We ran DFT-r2SCAN on the 197Au Mössbauer spectrum of YMg$_{2}$ZrAu$_{4}$ [No. 123] and found that its ΔE$_{Q}$(Au) is 0.57 mm/s, its V$_{zz}$ at the Au nucleus is 4.83 ×10²¹ V/m² and its asymmetry parameter of the electric field gradient at Au is 0.82.